Computed values

monoclinic SnCsF$_{2}$Br(010) surface [Cm], 7.1 Å slab / GGA-PBEsol / average nearest-neighbor distance 2.335 Å / film thickness measured between the outermost atomic centers 6.008 Å / shortest nearest-neighbor distance 2.010 Å
orthorhombic Cu$_{5}$Au$_{6}$(001) surface [Immm], 5.9 Å slab / r²SCAN / average nearest-neighbor distance 2.609 Å / film thickness measured between the outermost atomic centers 4.297 Å / shortest nearest-neighbor distance 2.591 Å
Rb2TeCl6 [I4/m], (101) surface, 5.9 Å film / HSE / average nearest-neighbor distance 2.738 Å / film thickness measured between the outermost atomic centers 2.907 Å / shortest nearest-neighbor distance 2.540 Å
hexagonal VTa$_{3}$N$_{4}$(11$\bar{2}$0) surface [P$\bar{6}$m2], 5.8 Å slab / r²SCAN / average nearest-neighbor distance 2.062 Å / film thickness measured between the outermost atomic centers 4.258 Å / shortest nearest-neighbor distance 1.956 Å
tetragonal Ru$_{5}$Hf$_{4}$Y(110) surface [P4/mmm], 9.1 Å slab / r²SCAN / average nearest-neighbor distance 2.708 Å / film thickness measured between the outermost atomic centers 7.556 Å / shortest nearest-neighbor distance 2.634 Å
cubic PdPtHfMg(110) surface [F$\bar{4}$3m], 11.4 Å slab / r²SCAN / average nearest-neighbor distance 2.719 Å / film thickness measured between the outermost atomic centers 9.496 Å / shortest nearest-neighbor distance 2.649 Å
tetragonal GaZn$_{4}$Pt$_{5}$(101) surface [P4/mmm], 11.2 Å slab / GGA-PBEsol / average nearest-neighbor distance 2.568 Å / film thickness measured between the outermost atomic centers 10.94 Å / shortest nearest-neighbor distance 2.454 Å
Hf2Co6B [Fm-3m], (111) surface, 17.2 Å film / r²SCAN / average nearest-neighbor distance 2.102 Å / film thickness measured between the outermost atomic centers 15.26 Å / shortest nearest-neighbor distance 1.941 Å
tetragonal CuCo$_{4}$Ti$_{5}$(110) surface [P4/mmm], 4.1 Å slab / r²SCAN (remark: doubtful) / average nearest-neighbor distance 2.373 Å / film thickness measured between the outermost atomic centers 2.182 Å / shortest nearest-neighbor distance 2.324 Å
hexagonal Al$_{3}$AgSc$_{3}$Ge$_{2}$(10$\bar{1}$0) surface [P$\bar{6}$2m], 11.7 Å slab / r²SCAN / average nearest-neighbor distance 2.667 Å / film thickness measured between the outermost atomic centers 10.43 Å / shortest nearest-neighbor distance 2.582 Å
CrB [Cmcm], (100) surface, 4.3 Å film / GGA-PBEsol / average nearest-neighbor distance 1.918 Å / film thickness measured between the outermost atomic centers 2.821 Å / shortest nearest-neighbor distance 1.731 Å
monoclinic Zn$_{6}$Cu$_{2}$Mn(100) surface [C2/m], 10.5 Å slab / r²SCAN (remark: not the ground state) / average nearest-neighbor distance 2.579 Å / film thickness measured between the outermost atomic centers 9.751 Å / shortest nearest-neighbor distance 2.529 Å
tetragonal MnBaP(100) surface [P4/nmm], 9.4 Å slab / GGA-PBEsol / average nearest-neighbor distance 2.527 Å / film thickness measured between the outermost atomic centers 8.023 Å / shortest nearest-neighbor distance 2.199 Å
Zn$_{3}$Y, (001) surface slab, ca. 10 Å thick, outermost zinc exchanged for mercury / GGA-PBEsol / average nearest-neighbor distance 2.637 Å / geometric thickness (center to center of the outermost atoms) 8.780 Å / shortest interatomic distance between a substituted site and the remainder of the film 2.745 Å
Sn2Se3 [R-3m], sheet, 2 layers / r2SCAN+D3(BJ) / average nearest-neighbor distance 2.770 Å / geometric thickness (center to center of the outermost atoms) 16.09 Å / average interlayer spacing 9.458 Å
cubic ZnCoRuTa(110) surface [F$\bar{4}$3m], 16.9 Å slab / r²SCAN / average nearest-neighbor distance 2.549 Å / film thickness measured between the outermost atomic centers 15.34 Å / shortest nearest-neighbor distance 2.455 Å